DFT results

DFT (r2SCAN) run on normal spinel ZnV2O4, (211) surface finished: surface energy = 1.60 J/m²
r²SCAN with the gap of G0W0 from r²SCAN, with independent particles run on Al2Mo3O12 [Pbcn], gap: G0W0, wavelength: 193, period: 100, width: 30, height: 150 finished: film's refractive index n at 193 nm = 2.30, film's extinction coefficient k at 193 nm = 0.00
DFT (r2SCAN) run on monoclinic Hf5ZrN5 [No. 12], (20-1) surface finished: surface energy = 1.72 J/m²
DFT (r2SCAN) run on trigonal HfZr3N2 [No. 164] (remark: the magnetic order is undecided) finished: magnetic moment = 0.13 μB per atom
DFT (r2SCAN) run on orthorhombic Y2Al [No. 62] finished: resistivity at 300 K of a square wire 8 nm wide in r2SCAN, with any correction for spin-orbit coupling = 105.4 μΩ cm, Drude lifetime of the electrons at 300 K in r2SCAN, with any correction for spin-orbit coupling = 8.4 fs, phonon-limited resistivity at 77 K by Ziman's formula = 19.91 μΩ cm, plasma energy in r2SCAN, with any correction for spin-orbit coupling = 2.33 eV, rise of the phonon-limited resistivity with temperature at 300 K in r2SCAN, with any correction for spin-orbit coupling = 0.353 % per K, ratio of the highest to the lowest resistivity by direction in r2SCAN, with any correction for spin-orbit coupling = 1.92
r²SCAN+rVV10 run on AgCd2GaSe4 [Cm] finished: shear modulus = 14 GPa, Young's modulus = 39 GPa
DFT (PBEsol) run on Sn4SbTe3 [I4/mmm] finished: logarithmic mean energy of the phonons that couple = 9.0 meV, London penetration depth without defects = 58 nm, coherence length without defects = 432 nm, spread of the superconducting gap over the Fermi surface = 59 %, product of λ and the phonons' mean square energy = 60 meV²
DFT (r2SCAN) run on monoclinic europium orthosilicate finished: magnetic moment = 2.00 μB per atom; vs experiment: Eu2SiO4 (orthorhombic, Pnma): saturation moment per atom = 1.86 μB (single crystal, 0 K)